{"compound": "ordered CsCuCl₁.₅I₁.₅", "space_group": "No. 8", "method": "PBE", "remark": "doubtful", "net moment [μB per atom]": 0.08}
{"compound": "Sn₂Fe₃La", "space_group": "No. 191", "system": "at the lattice parameters of LaRu₃Sn₂", "method": "PBE+rVV10L", "net moment [μB per atom]": 1.06}
{"compound": "Fe₅Pt₃", "space_group": "No. 99", "system": "at 12 GPa", "method": "PBEsol", "net moment [μB per atom]": 1.62}
{"compound": "WNiPb₂O₆", "space_group": "No. 225", "method": "PBE+U", "net moment [μB per atom]": 0.00}